Simulation summary

Al<sub>2</sub>Ga<sub>2</sub>As<sub>3</sub>P in Pm, No. 6
functional: PBEsol
ρ<sub>calc</sub>: 4.208 g/cm³
average distance from each atom to its closest neighbor: 2.411 Å
a-axis length: 5.609 Å
b: 3.974 Å
cell length c: 7.951 Å
conventional unit-cell parameter β: 90.02 °

ZrMgLi<sub>2</sub>O<sub>4</sub> in I-4m2, No. 119
functional: PBEsol
calculated band gap E<sub>g</sub>: 3.12 eV